Calculated properties

DFT (r2SCAN) predicts that an H atom (neighbours Ga at 1.60 Å (which has 3 O), In at 2.15 Å (5 O); nearest O at 2.61 and 2.71 Å) at an O vacancy holding one H (charge +1; as H on metal; the missing O was bonded to 1 In and 2 Ga; nearest metals Ga at 1.7 Å, In at 2.2 Å, Ga at 2.5 Å, Zn at 3.0 Å and Ga at 3.5 Å) in InGaZnO4 (amorphous, low density, 5.53 g/cm³) (remark: such values missed their lab check, which had only other elements; a learned potential made the glass) has a ²H C_Q of 0.070 MHz and an EFG tensor asymmetry of 0.20.